{"formula": "Fe3Pt2Ni", "sg": "P4/mmm", "xc": "PBEsol", "remark": "not the ground state", "density of states N(E) averaged over approximately E_F ± 0.2 eV [states/eV per atom]": 1.017, "spin polarisation in the vicinity of the Fermi level [%]": -68.39, "largest atomic spin magnetic moment [μ_B]": 2.955}
{"formula": "ZrRe2O8", "case": "sheet", "xc": "r2SCAN", "density of states N(E) averaged over approximately E_F ± 0.2 eV [states/eV per atom]": 0.417}